K3MoO5 (I4/m)
functional: r²SCAN+rVV10
theoretical density: 2.86 g/cm^3
ΔE vs. competing phases: 21 meV/atom
E_coh: 4.60 eV per atom

Cu6ZnSn (P21/m)
functional: r2SCAN
theoretical density: 9.05 g/cm^3
ΔE vs. competing phases: 28 meV/atom
E_coh: 3.52 eV per atom
DOS at EF: 0.27 per eV per atom

ZnPt3O4 (Cmmm)
functional: r2SCAN
theoretical density: 11.73 g/cm^3
ΔE vs. competing phases: 103 meV/atom
E_coh: 4.43 eV per atom

Mg3GeO5 (P21/m)
functional: r2SCAN
theoretical density: 4.04 g/cm^3
ΔE vs. competing phases: 13 meV/atom
E_coh: 5.22 eV per atom

Al2ZrS5 (C2/c)
functional: r²SCAN+rVV10
theoretical density: 3.13 g/cm^3
ΔE vs. competing phases: 75 meV/atom
E_coh: 4.99 eV per atom

WMo2O7 (P212121)
functional: r²SCAN+rVV10
theoretical density: 7.19 g/cm^3
ΔE vs. competing phases: 24 meV/atom
E_coh: 6.24 eV per atom
DOS at EF: 0.16 per eV per atom

GeN (P21/m)
functional: r2SCAN
theoretical density: 5.34 g/cm^3
ΔE vs. competing phases: 77 meV/atom
E_coh: 4.40 eV per atom
DOS at EF: 0.05 per eV per atom

Ba3Zr2S7 (P42/mnm)
functional: r²SCAN+rVV10
theoretical density: 4.26 g/cm^3
ΔE vs. competing phases: -1 meV/atom
E_coh: 5.56 eV per atom

Y4Ge (I41/amd)
functional: r2SCAN
theoretical density: 4.59 g/cm^3
ΔE vs. competing phases: 175 meV/atom
E_coh: 4.39 eV per atom
DOS at EF: 0.93 per eV per atom

CuNbO4 (I4/mcm)
functional: r2SCAN
theoretical density: 6.35 g/cm^3
ΔE vs. competing phases: 79 meV/atom
E_coh: 5.48 eV per atom

Hf2Zn (I4/mmm)
functional: r2SCAN
theoretical density: 11.98 g/cm^3
E_coh: 4.93 eV per atom
DOS at EF: 0.67 per eV per atom

CaMnBi2 (P4/nmm)
functional: r2SCAN
theoretical density: 7.53 g/cm^3
ΔE vs. competing phases: -13 meV/atom
E_coh: 2.98 eV per atom
DOS at EF: 0.23 per eV per atom

TiTa3C (P21/m)
functional: r2SCAN
theoretical density: 13.06 g/cm^3
ΔE vs. competing phases: 42 meV/atom
DOS at EF: 0.79 per eV per atom

YCoHfN3 (Pnma)
functional: r2SCAN
theoretical density: 8.25 g/cm^3
ΔE vs. competing phases: 169 meV/atom
E_coh: 6.15 eV per atom

NaMgSb (F-43m)
functional: r2SCAN
theoretical density: 3.36 g/cm^3
ΔE vs. competing phases: 68 meV/atom
E_coh: 2.37 eV per atom

MgCrC (Pbcm)
functional: r2SCAN
theoretical density: 4.15 g/cm^3
ΔE vs. competing phases: 151 meV/atom
E_coh: 4.12 eV per atom
DOS at EF: 0.24 per eV per atom

Ta3C (Immm)
functional: r2SCAN
theoretical density: 15.16 g/cm^3
ΔE vs. competing phases: 187 meV/atom
E_coh: 8.21 eV per atom
DOS at EF: 0.49 per eV per atom

Ta2PtSn3 (P3m1)
functional: r2SCAN
theoretical density: 10.36 g/cm^3
ΔE vs. competing phases: 87 meV/atom
E_coh: 5.43 eV per atom
DOS at EF: 0.43 per eV per atom

Dy2PdGeO6 (P-1)
functional: r2SCAN
theoretical density: 7.50 g/cm^3
ΔE vs. competing phases: 42 meV/atom

Ca2GaPN4 (I-4)
functional: r2SCAN
theoretical density: 3.97 g/cm^3
ΔE vs. competing phases: 86 meV/atom
E_coh: 4.77 eV per atom

SrFe6WO13 (Fm-3)
functional: r²SCAN+U
theoretical density: 5.20 g/cm^3

Ta6Co7 mu phase
functional: r2SCAN
theoretical density: 13.95 g/cm^3
ΔE vs. competing phases: 55 meV/atom
E_coh: 6.35 eV per atom
DOS at EF: 0.78 per eV per atom

Nb2N3 (Immm), spin polarisation off
functional: r2SCAN
theoretical density: 6.28 g/cm^3
E_coh: 6.56 eV per atom
DOS at EF: 0.255 per eV per atom

MgSnSe (P4/nmm)
functional: r²SCAN+rVV10
theoretical density: 5.39 g/cm^3
ΔE vs. competing phases: 77 meV/atom
E_coh: 3.57 eV per atom
DOS at EF: 0.17 per eV per atom